amorphous InGaZnO4 cooled from the melt at 3 K/ps, O atom (bonded to 1 In, 1 Ga and 2 Zn; 3.83 Å from the defect) at an O vacancy with one H 2.1 Å away (charge -1; as H on metal; the missing O was bonded to 2 In, 1 Ga and 1 Zn; the metals nearest to the vacant site are In at 1.3 Å, In at 2.1 Å, Ga at 2.3 Å, Zn at 2.7 Å and Ga at 3.4 Å); LAK on r2SCAN geometries (remark: such values missed their lab check; a learned potential made the glass; metals trap two of the electrons, and in HSE06 such forms are almost never as stable as charge +1); ¹⁷O quadrupole coupling constant (C_Q) -2.42 MHz
amorphous gallium zinc oxide with an atomic Ga:Zn ratio of 2:1, O atom (bonded to 2 Ga and 1 Zn; 2.56 Å from the defect) at interstitial H (charge +1; as a hydroxyl; nearest metals Ga at 2.5 Å, Ga at 2.6 Å, Ga at 2.7 Å, Zn at 2.9 Å and Ga at 2.9 Å); r2SCAN meta-GGA (remark: such values missed their lab check; a learned potential made the glass; includes a lasting rearrangement of the glass); ¹⁷O quadrupole coupling constant (C_Q) 5.14 MHz; η_Q 0.81
amorphous In-Zn oxide (In:Zn = 5:1), O atom (bonded to 3 In and 1 Zn; 2.69 Å from the defect) at interstitial H (charge -1; as H on metal; nearest metals In at 1.9 Å, In at 2.0 Å, Zn at 2.7 Å, In at 3.2 Å and In at 3.4 Å); LAK on r2SCAN geometries (remark: such values missed their lab check; a learned potential made the glass; usually not the lowest form at this charge; the sign means little, as η is near 1); ¹⁷O quadrupole coupling constant (C_Q) -1.86 MHz
amorphous In-Ga-Zn oxide (In:Ga:Zn = 2:1:2), O atom (bonded to 1 In, 1 Ga and 2 Zn; 3.11 Å from the defect) at two interstitial H from a split H2 (charge 0; as one H on metal and a hydroxyl; the metals nearest to either H are In at 1.9 Å, Zn at 2.4 Å, Zn at 2.4 Å, Zn at 2.5 Å and Zn at 2.5 Å); r2SCAN meta-GGA (remark: such values missed their lab check; a learned potential made the glass); ¹⁷O quadrupole coupling constant (C_Q) 1.37 MHz; η_Q 0.75
amorphous In-Ga-Zn oxide (In:Ga:Zn = 5:1:6), O atom (bonded to 2 In and 2 Zn; 3.99 Å from the defect) at interstitial H (charge -1; as a hydroxyl; nearest metals Ga at 2.4 Å, In at 2.5 Å, Ga at 2.5 Å, Zn at 2.6 Å and Zn at 2.6 Å); LAK on r2SCAN geometries (remark: such values missed their lab check; a learned potential made the glass; it may ionize in a larger cell; metals trap two of the electrons, and in HSE06 such forms are almost never as stable as charge +1; includes a lasting rearrangement of the glass); ¹⁷O quadrupole coupling constant (C_Q) 3.33 MHz
amorphous In-Ga oxide (In:Ga = 1:5), O atom (bonded to 1 In and 2 Ga; 3.83 Å from the defect) at an O vacancy holding one H (charge +1; as H on metal; the missing O was bonded to 3 Ga; nearest metals Ga at 1.8 Å, Ga at 2.0 Å, Ga at 2.1 Å, Ga at 3.1 Å and Ga at 3.6 Å); r2SCAN meta-GGA (remark: such values missed their lab check; a learned potential made the glass); ¹⁷O quadrupole coupling constant (C_Q) 4.78 MHz; η_Q 0.35
amorphous 4:1:1 indium-gallium-zinc oxide, O atom (bonded to 2 In and 2 Ga; 2.62 Å from the defect) at interstitial H (charge -1; as H on metal; nearest metals Zn at 1.6 Å, In at 1.9 Å, Ga at 2.8 Å, In at 2.9 Å and Ga at 3.0 Å); r2SCAN meta-GGA (remark: such values missed their lab check; a learned potential made the glass; usually not the lowest form at this charge; includes a lasting rearrangement of the glass; the sign means little, as η is near 1); ¹⁷O quadrupole coupling constant (C_Q) -3.72 MHz; η_Q 0.91
amorphous Ga-Zn oxide (Ga:Zn = 5:1), O atom (bonded to 2 Ga and 2 Zn; to 2 Ga and 1 Zn without the defect; 3.51 Å from the defect) at an O vacancy holding one H (charge +1; as H on metal; the missing O was bonded to 3 Ga; nearest metals Ga at 1.8 Å, Ga at 1.8 Å, Ga at 2.0 Å, Zn at 2.9 Å and Ga at 3.0 Å); HSE06 on r2SCAN geometries (remark: such values missed their lab check; a learned potential made the glass); ¹⁷O quadrupole coupling constant (C_Q) 4.15 MHz